Within r²SCAN+U, monoclinic Zn$_{15}$Ni$_{13}$Al$_{2}$O$_{30}$(OH)$_{2}$ [Cm] is found to have a ΔH$_{f}$ of -1.53 eV per atom.

Within r²SCAN+rVV10, hexagonal CsTi$_{9}$Sn$_{3}$Bi$_{4}$ [P$\bar{6}$m2] is found to have a total magnetic moment per atom of 0.02 Bohr magnetons per atom.

a (13$\bar{1}$)-oriented monoclinic HfMo$_{7}$ surface [C2/m] was studied in r2SCAN, where its surface formation energy equals 3.18 J/m².

Within HSE06, as a correction to r²SCAN, a (001)-oriented tetragonal NbVO$_{5}$ surface [P4/n] is found to have a HSE06 ionisation potential (IP) of 9.76 eV and a depth of the HSE06 conduction band minimum below the vacuum level of 6.54 eV.

trigonal CsHf$_{20}$C$_{16}$Sb$_{8}$ [P$\bar{3}$m1] was studied in r²SCAN+rVV10, where its ρ equals 9.79 g/cm^3, its decomposition energy (negative if stable) equals 1 meV atom⁻¹, its atomization energy per atom equals 7.19 eV per atom and its DOS at E$_{F}$ equals 0.15 per eV per atom.

Within PBEsol, trigonal Co$_{2}$GaGe$_{2}$ [P$\bar{3}$m1] is found to have a ρ of 8.28 g/cm^3, a decomposition energy (negative if stable) of 13 meV atom⁻¹ and a DOS at E$_{F}$ of 0.31 per eV per atom.

orthorhombic K$_{2}$PdP$_{2}$ [Cmcm] was studied in HSE06, where its calculated min. direct gap equals 1.90 eV and its calculated band gap including spin-orbit coupling equals 1.78 eV.

Within r2SCAN, a (310)-oriented cubic Nb$_{9}$O surface [Im$\bar{3}$m] is found to have a surface formation energy of 2.37 J/m².